With r2SCAN+rVV10//rev-vdW-DF2, we obtain for SiClI2(ads) → SiI2(ads) + Cl(ads) on C54-TiSi2(131) (Si/Ti termination, a < b < c) (remark: not checked against measurements) a ΔE_rxn (species adsorbed separately) of -0.43 eV.
Calculations on loss of H from the side group of cyclo[C(C(C)(CH))CCC(CH3)(O)CHCH]* to the surface, giving cyclo[C(C(C)2)CCC(CH3)(O)CHCH]* + H*, on Ru(10-11) with RPBE//rev-vdW-DF2 (remark: not checked against measurements) yield a ΔE_rxn (species adsorbed separately) of 0.22 eV.
Calculations on the reaction O-[C3H9Si]* + Ru(EtCp)2 → O-Ru(EtCp)* + [C3H9Si]EtCp (Ru(EtCp)2 = bis(ethylcyclopentadienyl)ruthenium) at a full inhibitor layer of (diethylamino)trimethylsilane (bound by SiMe3(NEt2) + H* → SiC3H9* + C4H11N; 2.8 per nm²), less one molecule per cell, on a-SiO2 with an OH site density of 4.1 sites/nm² (simulation cell cross-section 1.45 nm²) with rev-vdW-DF2//r2SCAN+rVV10 (remark: not checked against measurements; one patch of a glass that a learned potential made; the slab has a lower form) yield a final-state energy with products adsorbed, relative to reactants at infinite separation of 2.79 eV and a reaction energy from the separated reactants to the separated products of 3.50 eV.
Calculations on the surface reaction SiHF3_ads → SiF3_ads + H_ads on single-crystal Ir(211) with rev-vdW-DF2 (remark: not checked against measurements) yield a ΔE_rxn (species adsorbed separately) of -1.83 eV.